hybrid DFT (HSE06) run on Mg3Zn3S2Se2Te2 [C2] finished: highest zone-centre vibration of the computed cell = 320.6 cm⁻¹, energy of mixing from Mg3SSeTe and Zn3SSeTe in the Imm2 structure = -13.74 meV/atom
DFT (PBEsol) run on zinc-blende BeTe finished: highest zone-centre vibration of the computed cell = 544.0 cm⁻¹
SevenNet-0 (machine-learned potential) run on SrZnTeO5 [C2/c] finished: highest zone-centre vibration of the computed cell = 731.9 cm⁻¹
hybrid DFT (HSE06) run on ZrSn3O8 [Cm] finished: highest zone-centre vibration of the computed cell = 883.8 cm⁻¹, energy of mixing from SnO2 and ZrO2 in the C2/m structure = -1.765 meV/atom
B3LYP run on Ga3BN4 [P-43m] finished: highest zone-centre vibration of the computed cell = 746.6 cm⁻¹, energy of mixing from GaN and BN in the F-43m structure = 223.7 meV/atom
MACE-MPA-0 (machine-learned potential) run on CoIrPt4 [C2/m] finished: highest zone-centre vibration of the computed cell = 187.8 cm⁻¹, energy of mixing from IrPt2 and CoPt2 in the Immm structure = -5.484 meV/atom
r2SCAN+rVV10 run on Li2ReBr6 [R-3] (remark: not the ground state) finished: highest zone-centre vibration of the computed cell = 276.6 cm⁻¹, largest spin moment on one atom = 2.202 μB
DFT (PBEsol) run on chalcopyrite MgSiP2 finished: highest zone-centre vibration of the computed cell = 479.5 cm⁻¹
DFT (PBEsol) run on CuGaSSe [I212121] finished: highest zone-centre vibration of the computed cell = 327.5 cm⁻¹
DFT-LDA run on TaCoGe [F-43m] finished: highest zone-centre vibration of the computed cell = 326.3 cm⁻¹
DFT (r2SCAN) run on Cs3AuIBr [Imm2] finished: highest zone-centre vibration of the computed cell = 83.92 cm⁻¹, energy of mixing from Cs3AuI2 and Cs3AuBr2 in the Immm structure = 4.007 meV/atom
DFT (r2SCAN) run on Cs3RbC4N4 [Fmm2] finished: highest zone-centre vibration of the computed cell = 2135 cm⁻¹, energy of mixing from RbCN and CsCN in the Pmmn structure = 1.215 meV/atom